Simulation summary

When the (001) face of rock-salt InN (Fm-3m) (11.8 Å thick film) is calculated with PBE+SOC, the workfunction is 4.18 eV.
When monoclinic Hf3SnSe2S6 (C2/m) is calculated with r²SCAN+D3(BJ) (remark: doubtful: the gap is so narrow that the bands may be crossed or inverted), the computed direct gap Eg,dir is 0.053 eV.
When rhombohedral CdZn3SSe3 (R3m) is calculated with HSE06@PBE, the computed max. energy gap near EF is 2.348 eV and the computed occupied-unoccupied gap is 2.348 eV.
We ran GGA-PBEsol on substitutional arsenic on the sulfur site (AsS) in a sheet of TaSSe (1 out of 12) and found that its workfunction is 4.91 eV.
We ran r²SCAN on the (11-20) face of trigonal AgAuCuSn (P3m1) (8.4 Å thick film) and found that its workfunction is 4.50 eV.
When tetragonal Ti2RuAl (P4/mmm) is calculated with GGA-PBEsol, the density of electronic states g(E) within roughly 0.2 eV on either side of the Fermi level is 0.969 states/eV per atom, the mean Fermi velocity ⟨vF⟩ is 2.233 10⁵ m/s, the Hill-averaged shear modulus GH is 54.01 GPa, the VRH Young's modulus is 145.7 GPa, the C11 is 226.3 GPa and the C12 is 125.8 GPa.
We ran GGA-PBEsol on the (010) surface of Bi4PO4Cl (C2/m) (3.8 Å film) and found that its ionization potential (IP) is 4.36 eV.
When monoclinic MgSnZn4O6 (Cm) is calculated with GGA-PBE (remark: doubtful: the cell and its end members may not have kept one structure), the excess enthalpy over a mechanical mixture of Cm MgZn2O3 and Cm SnZn2O3 is 26.34 meV per atom.